DFT results

Within r2SCAN+U+rVV10, Fe9(OH)27·5H2O (space group P1) is found to have an energy gain of noncollinear order over the lowest collinear state of 7.3 meV per magnetic atom, a noncollinear stabilization energy with the crystal structure held fixed of 6.9 meV per magnetic atom, an energy gain of noncoplanar order over the lowest coplanar or collinear state of 0.0 meV per magnetic atom, a stabilisation energy of the lowest-energy order found (collinear or non-collinear) with respect to the candidate's own magnetic order of 7.3 meV per magnetic atom, an angle between the nearest non-collinear spins of 135 deg and a net magnetic moment per magnetic atom with unconstrained spin directions of 0.13 Bohr magnetons.
Fe3ScO6 (space group C2/c) was studied in DFT (r2SCAN), where its energy gain of noncollinear order over the lowest collinear state equals 0.0 meV per magnetic atom, its noncollinear stabilization energy with the crystal structure held fixed equals 0.0 meV per magnetic atom, its energy gain of noncoplanar order over the lowest coplanar or collinear state equals 0.0 meV per magnetic atom, its stabilisation energy of the lowest-energy order found (collinear or non-collinear) with respect to the candidate's own magnetic order equals 0.0 meV per magnetic atom, its net magnetic moment per magnetic atom with unconstrained spin directions equals 0.00 Bohr magnetons and its magnetization allowing for noncollinear spins equals 0.00 T.
Within r2SCAN+U, CuFe3O6 (space group Ia-3) is found to have an energy gain of noncollinear order over the lowest collinear state of 0.0 meV per magnetic atom, a noncollinear stabilization energy with the crystal structure held fixed of 0.9 meV per magnetic atom, an energy gain of noncoplanar order over the lowest coplanar or collinear state of 0.0 meV per magnetic atom, a stabilisation energy of the lowest-energy order found (collinear or non-collinear) with respect to the candidate's own magnetic order of 2.1 meV per magnetic atom, a net magnetic moment per magnetic atom with unconstrained spin directions of 0.00 Bohr magnetons and a magnetization allowing for noncollinear spins of 0.00 T.
Within DFT (r2SCAN), Mn2Ir2Al (space group I4/mmm) is found to have an energy gain of noncollinear order over the lowest collinear state of 5.1 meV per magnetic atom, a noncollinear stabilization energy with the crystal structure held fixed of 3.8 meV per magnetic atom, an energy gain of noncoplanar order over the lowest coplanar or collinear state of 0.0 meV per magnetic atom, a stabilisation energy of the lowest-energy order found (collinear or non-collinear) with respect to the candidate's own magnetic order of 5.1 meV per magnetic atom, an angle between the nearest non-collinear spins of 121 deg and a net magnetic moment per magnetic atom with unconstrained spin directions of 0.00 Bohr magnetons.